First-principles data

We ran derived from a calculation of effective masses (r2SCAN on HSE06+D3's structure, without spin-orbit coupling) on CuTe2I [P1] and found that its mean intralayer effective mass of holes with the r²SCAN functional is 0.79 m₀.